- a-Si3N4 surface bearing 4.3 NH2 groups and 4.3 NH groups per nm², reaction N-H* + Ru(tmm)(CO)3 → N-Ru(CO)3(tmm·H)* (Ru(tmm)(CO)3 = tricarbonyl(trimethylenemethane)ruthenium) at a full inhibitor layer of benzoic acid (bound by PhCOOH + NH2* → C7H5O2* + NH3; 4.3 per nm²), less one molecule per cell,, 1.16 nm² supercell: ωB97M-V//r2SCAN+rVV10 (remark: not checked against measurements; from a constrained structure, not a true saddle; its edge-sharing tetrahedra may be unusually reactive; one patch of a glass that a learned potential made; the slab has a lower form; the true top may be higher) E_TS − E(separated reactants) 2.04 eV, E_a from the adsorbed state 2.69 eV, ΔE‡ shift of the TS level by the inhibitor (inhibited − uninhibited, best site on each) 1.49 eV
- amorphous SiO2 with 4.1 OH/nm², reaction O-[C6H15Si]* + MoCl5 → O-MoCl4* + [C6H15Si]Cl at a full inhibitor layer of butyl(dimethylamino)dimethylsilane (bound by SiMe2(nBu)(NMe2) + H* → SiC6H15* + C2H7N; 2.1 per nm²), 1.45 nm² supercell: rev-vdW-DF2//r2SCAN+rVV10 (remark: not checked against measurements; an unconfirmed saddle; one patch of a glass that a learned potential made; the slab has a lower form) E_TS − E(separated reactants) 1.76 eV, E_a from the adsorbed state 2.37 eV
- clean (0001) facet of Ru, reaction Hf(MeCp)2Me(OMe) → C14H19HfO* + H* (by C-H scission; Hf(MeCp)2Me(OMe) = methoxo(methyl)bis(methylcyclopentadienyl)hafnium) at a full inhibitor layer of butylphosphonic acid (bound by BuPO3H2 → PC4H10O3* + ½ H2; 5.7 per nm²), less one molecule per cell,, 1.57 nm² supercell: rev-vdW-DF2//r2SCAN+rVV10 (remark: not checked against measurements; a higher saddle may lie on the way; an unconfirmed saddle; the reference layer relaxed to a lower form) E_TS − E(separated reactants) 2.62 eV, E_a from the adsorbed state 3.35 eV, ΔE‡ shift of the TS level by the inhibitor (inhibited − uninhibited, best site on each) 4.35 eV
- amorphous Al2O3 with 7.2 OH/nm², reaction O-H* + MoOCl4 → O-MoOCl3* + HCl at a full inhibitor layer of acetylacetone (enol) (bound by Hacac + OH* → C5H7O2* + H2O; 3.6 per nm²), less one molecule per cell,, 1.11 nm² supercell: r2SCAN+rVV10 (remark: not checked against measurements; from a constrained structure, not a true saddle; one patch of a glass that a learned potential made; the slab has a lower form) E_TS − E(separated reactants) -0.62 eV, E_a from the adsorbed state 0.14 eV, ΔE‡ shift of the TS level by the inhibitor (inhibited − uninhibited, best site on each) 0.65 eV